{"formula": "excess nitrogen atom in a-W4N", "case": "mean over cells", "xc": "DFT-r2SCAN", "remark": "not checked against measurements; the glass itself settled at a saddle, which makes this unsure; exchange with the host's own atoms wasn't searched, and may be easier; a learned potential made the glass", "ΔZPE of the permeation activation energy, from gas-phase N2 [eV]": 0.00}
{"formula": "excess hydrogen atom in a-W36Si14N50", "case": "mean over cells", "xc": "DFT-r2SCAN", "remark": "not checked against measurements; a learned potential made the glass", "ΔZPE of the permeation activation energy, from gas-phase H2 [eV]": 0.05}